{"formula": "elpasolite Rb2NaNiF6", "xc": "r²SCAN", "magnetic moment [μB per atom]": 0.1}
{"formula": "Mn2FeO3", "sg": "P-3m1", "xc": "GGA-PBEsol", "magnetic moment [μB per atom]": 2.1}
{"formula": "CoPtNi", "sg": "Imm2", "case": "-1% biaxial strain in the (001) plane", "xc": "DFT-LDA", "magnetic moment [μB per atom]": 0.9}
{"formula": "CuCrSbO4", "sg": "Imma", "xc": "r²SCAN", "magnetic moment [μB per atom]": 0.3}